## antipolar orthorhombic (Pbca) ZrO2 with Al on 3.12% of the cation sites and V on 3.12% of the cation sites, stress-free, one quasi-random Zr30AlVO64 cell
LDA results
remark: not checked against measurements
shortest edge of the pseudocubic cell: 4.967 Å
middle edge of the pseudocubic cell: 5.012 Å
longest edge of the pseudocubic cell: 5.183 Å

## the gas-phase dissociation W(O)Et4 → WEt4 + O
r²SCAN-D4//ωB97X-D3(BJ) results
remark: not checked against measurements
bond dissociation energy at 0 K: 6.58 eV

## 4H-SiC (space group P63mc), Mg on Si's site next to Ti on Si's site, 4H polytype, charge 0, C1 symmetry, local vibrational mode: the 2nd highest of 4, mostly of atoms other than the defect's Mg, in a phonon gap
PBEsol at r²SCAN's lattice results
remark: its lab check passed, but had no case like this; the ground state's spin is unsure
harmonic wavenumber: 649 cm-1

## Ge-I, substitutional Fe (FeGe), in its lowest form at each charge
r2SCAN results
remark: the spin is unsure
relaxation volume (charge -1, Fermi level at the valence band top): 0.8 Å³
relaxation volume (charge -1, Fermi level at the conduction band bottom): -6.6 Å³
slope of the formation energy with tensile biaxial strain in the (001) plane (charge -1, Fermi level at the valence band top): -5 meV/%
slope of the formation energy with tensile strain under uniaxial stress along [110] (charge -1, Fermi level at the valence band top): -2 meV/%

## reduced-density amorphous InGaZnO<sub>4</sub> (ρ = 5.53 g cm⁻³), O atom (neighbours Ga at 1.83 Å (which has 4 O), Zn at 1.88 Å (4 O), Zn at 1.90 Å (5 O)), defect-free, quenched sample 4, 1 eV broadening, energy scale calibrated to ZnO's measured peak
LAK with a full core hole on r²SCAN geometries results
remark: not checked against measurements; a learned potential made the glass
peak cross-section of the O K-edge absorption (1st of 2 peaks): 1.09 Mb
peak cross-section of the O K-edge absorption (2nd of 2 peaks): 0.52 Mb

## beta-Si<sub>3</sub>N<sub>4</sub>, complex of a missing N atom and P incorporated on the Si sublattice (VN–PSi), on the N site with 3 Si neighbours at a mean 1.74 Å, net spin 1 μB at charge -1 and 0 μB at charge -2
r2SCAN results
remark: one charge is never the lowest (negative U); such values missed their lab check
relaxation energy (charge -1, from the geometry of charge -2): 1.36 eV
Huang Rhys factor (charge -1, from the geometry of charge -2): 24
effective phonon energy (charge -1, along the -1/-2 configuration coordinate): 52 meV
relaxation energy (charge -2, from the geometry of charge -1): 1.28 eV
Huang Rhys factor (charge -2, from the geometry of charge -1): 26
effective phonon energy (charge -2, along the -1/-2 configuration coordinate): 44 meV

## cubic GaP, Zr incorporated on the Ga sublattice (ZrGa), charge +1, atom: Ga with 4 P at 2.35 to 2.38 Å, 3.9 Å from the defect
r2SCAN results
Bader charge of Ga (ground state): 0.80 e
change in the Bader charge of Ga (from the perfect crystal): 0.00 e

## the product complex of the gas-phase ligand exchange GeCl4 + Ga(CH3)3 → GeCl3CH3 + Ga(CH3)2Cl, singlet
PBE0-D3(BJ)//ωB97X-D3(BJ) results
remark: not checked against measurements
enthalpy at 298 K relative to the separated reactants: -132.5 kJ/mol

## elementary step HCOOH* → HCOO* + H* on Cl-covered Rh(211) with 5.6 preadsorbed Cl atoms per nm², 1.07 nm² cell
rev-vdW-DF2 results
remark: this method missed its lab check on clean surfaces' barriers
activation barrier from the adsorbed reactant: 0.55 eV
reverse activation barrier from the separately adsorbed products: 0.71 eV
energy of the transition state less that on the clean surface, both relative to the gas: 0.62 eV

## uncoated GaN(10-10) substrate, ordered monolayer of the amine C12H27N (R-NH2 → RNH2*, R = dodecyl), 3.04 molecules per nm², 1 per cell
optB88-vdW on rev-vdW-DF2 geometries results
remark: this kind of calculation missed its lab check; such changes were mostly too negative; protons moved, so the layer isn't quite the equation's product
change in work function on coating (the step in the vacuum level, with no band bending): -0.74 eV

## bare MgO(100), Al atom (bonded to O and 2 C, and to O of the surface) of intact adsorbed AlMe2(OiPr), coverage 0.71 per nm²
r²SCAN+rVV10 results
bond length Al-O: 1.77 Å
bond length Al-C: 1.98 Å
bond length Al-O (to the surface): 1.83 Å
height above the adsorbate-free surface's top heavy atom: 2.1 Å

## the product complex of the gas-phase protolysis Ti(CH3CH(CH3)O)4 + HI → Ti(CH3CH(CH3)O)3I + CH3CH(CH3)OH, singlet
PBE0-D3(BJ)//ωB97X-D3(BJ) results
remark: not checked against measurements
enthalpy at 298 K relative to the separated reactants: -75.4 kJ/mol

## a Si dangling bond (backed by three N) with P in place of the Si near the interface of Si3N4 on the polar faces of Al0.25Ga0.75N, 1.0 Å into the amorphous Si3N4 from interface 2, the N face, (000-1), of Al0.25Ga0.75N against Si3N4
TASK results
remark: one site in one model; a metastable level in HSE06; the same calculation in HSE06 missed its lab check
transition level above valence band of Al0.25Ga0.75N (+1/0): 1.28 eV

## C<sub>2</sub>H<sub>4</sub>/Si(111):Cl, with each top-layer Si bonded to a single Cl, coverage 0.87 per nm², intact
ωB97M-V//r²SCAN+rVV10 results
remark: not checked against measurements
adsorption energy (negative if bound): -0.17 eV

## ordered Hf<sub>0.5</sub>Zr<sub>0.5</sub>O<sub>2</sub> (space group Pc), N interstitial (N<sub>i</sub>), net spin 1 μB at charge +4 and 0 μB at charge +3, in a metastable form at charge +3
HISS results
remark: one charge is never the lowest (negative U); an unsure charge correction; the host also self-traps holes; such barriers missed their lab check, and real ones can be far lower
classical capture barrier from the configuration-coordinate curves (hole capture at charge +3): 0.08 eV
Marcus capture barrier (hole capture at charge +3): 0.08 eV

## 5-atom rhodium nucleus on the clean monoclinic ZrO<sub>2</sub>(-111) surface, unreacted with the surface
rev-vdW-DF2 results
remark: the same calculation in r2SCAN+rVV10 missed its lab check
energy of the heaped or upright form less the flat-lying form: -1.62 eV

## bare bixbyite In2O3(111), etch step CF3I(g) → CF3 (on 1 O) + I (on 3 In) (CF3I breaking its C-I bond), 1.78 nm² cell
r²SCAN+rVV10 results
zero-point correction to the activation barrier (from the adsorbed state): -0.01 eV
zero-point correction to the transition-state energy (relative to the separated reactants): 0.00 eV
zero-point correction to the adsorption energy before reaction: 0.01 eV
zero-point correction to the reaction energy (from the separated reactants to the product): 0.06 eV

## near-interface oxygen interstitial in SiO<sub>2</sub>/4H-SiC(11-20), 7.4 Å into the 4H-SiC from interface 2, bonded to 1 C + 2 Si at charge +2, bonded to 4 Si at charge -2
HSE06 results
remark: one site in one model; this method missed its lab check; includes rebonding
vertical level above valence band of 4H-SiC (charge +1 to 0): 2.07 eV
relaxation energy after the vertical transition (charge +1 to 0): 1.82 eV
mass-weighted displacement ΔQ between the charge states (+1/0): 18.0 amu^½ Å

## C (space group Fd-3m), complex of substitutional O and substitutional Mg (OC–MgC), charge +2, spin 1, about C3v symmetry, nucleus: C with 4 C at 1.53 to 1.54 Å, 3.71 Å from the atom with the most spin, mean of 6 alike
HSE06 results
isotropic ¹³C hyperfine coupling a: 2.41 MHz
axial ¹³C hyperfine coupling b (A∥ = a + 2b): 0.83 MHz
net spin on the atom (in its Voronoi cell): 0.010 electrons
net s spin on the atom (in its PAW sphere): 0.001 electrons
net p spin on the atom (in its PAW sphere): 0.007 electrons

## germanium vacancy close to the Ge(001)/HfO<sub>2</sub> interface, 3.2 Å into the Ge from interface 1, the upper (001) face of Ge against HfO2, at a site bonded to 4 Ge
HSE06 results
remark: one site in one model; one charge is only metastable; includes a wider rearrangement of the stack; an unsure charge correction; this method missed its lab check
transition level above valence band of Ge (+4/+3): -0.15 eV
transition level below conduction band of Ge (+4/+3): 0.82 eV
transition level above valence band of amorphous HfO2 (+4/+3): 1.70 eV
transition level below conduction band of amorphous HfO2 (+4/+3): 3.86 eV
transition level above valence band of Ge (+3/+2): -0.02 eV
transition level below conduction band of Ge (+3/+2): 0.68 eV

## B migration (outward) at NiAl(100) (Al termination), 1.5 B atoms/nm², from its most stable site up to 2.15 Å deep to that on the surface
r²SCAN+rVV10 on rescaled rev-vdW-DF2 geometries results
remark: not checked against measurements; a host atom moved far off its site; metastable, as a structure with a displaced host atom lies lower; the saddle leads to a state with a displaced host atom
overall barrier (without zero-point energy): 0.41 eV

## a-Ga-Zn-O (cation ratio Ga:Zn = 1:1), O atom (bonded to 1 Ga and 2 Zn; 3.56 Å from the defect) at interstitial H (charge -1; as a hydroxyl; nearest metals Ga at 2.3 Å, Zn at 2.4 Å, Zn at 2.6 Å, Zn at 2.7 Å and Zn at 2.9 Å)
LAK on r²SCAN geometries results
remark: such values missed their lab check; a learned potential made the glass; metals trap two of the electrons
quadrupole coupling C_Q of ¹⁷O: 3.10 MHz

## GaAlAs<sub>2</sub>:Cd (P-4m2, 12.5% of Ga sites, [Cd] = 1.4×10²¹ cm⁻³), ordered alloy, periodic array of neutral dopants, at the undoped r2SCAN lattice
r2SCAN results
remark: the same calculation in HSE06 missed its lab check
change from spin-orbit coupling in the optical effective mass (undoped host with as many holes in rigid bands): 19 %

## oxygen vacancy (V_O) in the vicinity of the Al<sub>2</sub>O<sub>3</sub>/In<sub>0.5</sub>Ga<sub>0.5</sub>As(110) interface, 5.5 Å into the amorphous Al2O3 from interface 2, the lower (110) face of In0.5Ga0.5As against Al2O3, at a site bonded to 3 Al, Fermi level at the VBM of In0.5Ga0.5As, against O2 molecules
r2SCAN results
remark: one site in one model; not checked against measurements
formation energy (charge 0): 6.65 eV

## reaction Hf(NH3)CpCl3* → Hf(NH2)CpCl3* + H* on Hf/N-terminated HfN(100)
r²SCAN+rVV10//rev-vdW-DF2 results
remark: the same calculation in rev-vdW-DF2 missed its lab check; an adsorbate's ring lies on the surface, and has nearly left its metal; the barrier may be far too high, as the path may not begin at the reactant's lowest pose
activation barrier from the adsorbed reactant: 2.02 eV

## a free-standing (010) film of 6 cation layers cut from non-polar orthorhombic (Pbcn) HfO2, indexed on a 4.9 × 5.7 × 5.2 Å cell, with 2 H2O taken up on each face per 25 Å² cell
r²SCAN on r²SCAN+rVV10 geometries results
remark: not checked against measurements
energy of the crystal that it was cut from relative to the bulk monoclinic (P21/c) phase: 92.7 meV per cation

## pristine Cu(100), Si atom (in H8NSi3; bonded to 2 H and N, and to 4 Cu of the surface) of reacted trisilylamine (split into H8NSi3 (on Cu) and H (on Cu)), coverage 0.99 per nm²
RPBE ΔSCF on r²SCAN+rVV10 geometries results
remark: not checked against measurements; other products may be lower
core-level Si 2p3/2 binding-energy shift (relative to Si bonded to 3 H and N in gaseous SiH3(NSi2H6), after adding the adsorbate-free surface's work function): -2.30 eV

## surface reaction CH<sub>3</sub>CH<sub>2</sub>OH* → CH<sub>3</sub>CH<sub>2</sub>O* + H* over Ir(111) at a Me-amd coverage of 2.5 per nm², 1.61 nm² cell, Me-amd: N,N'-dimethylacetamidinate
rev-vdW-DF2 results
remark: this method missed its lab check on clean surfaces' barriers; it binds differently on the clean surface; the clean surface's cell may differ in width
energy of the transition state less that on the clean surface, both relative to the gas: -0.05 eV

## CaF2 (space group Fm-3m), Na on Ca's site next to a vacancy of F, in its lowest form at each charge
HSE06 results
remark: not checked against measurements
relaxation volume (charge +1, Fermi level at the valence band top): 1.8 Å³
relaxation volume (charge +1, Fermi level at the conduction band bottom): 14.0 Å³

## Sc/W co-doped tetragonal ZrO<sub>2</sub> (P42/nmc) with 12.5% Sc and 6.25% W on the cation sites, stress-free, one quasi-random Zr26Sc4W2O64 cell
r²SCAN+rVV10 results
mean Born effective charge of Sc: 4.05 e
mean Born effective charge of Zr: 5.46 e
mean Born effective charge of W: 6.80 e
mean Born effective charge of O: -2.68 e

## cubic InP (space group F-43m), Cr incorporated on the In sublattice (CrIn), net spin 2 μB at charge +1 and 3 μB at charge 0
HSE06 results
remark: may be a broken-symmetry spin state; such barriers missed their lab check, and real ones can be far lower
Marcus capture barrier (electron capture at charge +1): 1.18 eV
classical capture barrier from the configuration-coordinate curves (hole capture at charge 0): 0.00 eV
Marcus capture barrier (hole capture at charge 0): 0.00 eV

## CuAu-ordered GaAlAs2 (space group P-4m2), Nb on Ga's site, an ordered alloy
DD-RSH-CAM results
remark: not converged with the cell's size; less sure for a partly filled d or f shell; a charge may not be stable
transition level above valence band (0/-1): 2.00 eV
transition level below conduction band (0/-1): 0.01 eV